Computed values

crystal	system	theory	remark	ΔE_FS, interstitial solute from bulk Mo to the cleaved surface, solute not relocated after cleavage (negative if bound) [eV]
O solute at the Σ11 (332)/[1-10] symmetrical tilt grain boundary of bcc Mo	A = 0.93 nm² per solute	r²SCAN	not checked against measurements	-3.66